1. monoclinic Co6NiCu5 in Pm, #6, substitutional iron impurity at the cobalt site (site 3 of 6), 1 in every 12 substituted: r²SCAN+rVV10 density of states within about 0.4 eV of the Fermi energy 0.691 states/eV per atom, electron spin polarization in an energy window around EF -58.63 %, total magnetization of the cell 24.67 μ_B, largest local magnetic moment (spin contribution) 3.023 μ_B
2. monoclinic MoInO4 in P21/c, #14: PET-OMat-S (machine-learned potential) modulus of rigidity (Hill average) 62.97 GPa, Hill-averaged Young's modulus 165.7 GPa, Poisson's ratio (Voigt–Reuss–Hill average) 0.316, polycrystalline longitudinal sound velocity 6.179 km/s, transverse elastic wave velocity in the polycrystal 3.204 km/s, Debye temperature from elastic constants 461.3 K
3. tetragonal Sc2Cu2Sn(101) slab in P4/mbm, #127, 7.8 Å thick layer: GGA-PBEsol surface energy per unit area 1.5 J/m²
4. Ga4AsSb3 in P-4m2, neutral Cu interstitial, 32-atom cell, from the pure elements: GGA-PBEsol ΔEf 1.4 eV
5. orthorhombic Ga2STe2(100) slab in Imm2, #44, 8.2 Å thick layer: HSEsol+SOC calculated energy gap 2.2 eV
6. monoclinic ordered In0.125Ga0.875Se0.5S0.5 in Pm, #6, neutral selenium monovacancy (site 2 of 4), 32-atom simulation cell, with respect to the elemental phases: r²SCAN+D3(BJ)-ATM ΔEf 3.2 eV
7. orthorhombic Ir6Fe3Ni5 in Amm2, #38: PET-OMat-S (machine-learned potential) bulk modulus 213 GPa
8. monoclinic NbSe2Br2 in C2/m, #12: r²SCAN+D3(BJ)-ATM hole conductivity effective mass (directional harmonic mean) 1.726 m0
9. trigonal Pb5SnS5Te in P3m1, #156, substitutional silver impurity at the tin site, 1 in every 4 substituted: DFT-LDA calculated highest occupied to lowest unoccupied eigenvalue gap 0.000 eV
10. rhombohedral ordered In0.6Al0.4P0.6Sb0.4(11-20) slab in R3m, #160, 6.3 Å thick layer: HSE E_vac − E_VBM 5.4 eV
11. monoclinic Ba2WO3F4 in Cc, #9, substitutional chlorine impurity at the fluorine site (site 3 of 4), 1 in every 16 substituted: r²SCAN (remark: doubtful: the cell isn't fully relaxed) energy of substitution 2.3 eV
12. HfZr4NbN6 in P3m1, S substituting for N (site 5 of 6), 1 in 18: r²SCAN+D3(BJ) density of states within about 0.4 eV of the Fermi energy 0.337 states/eV per atom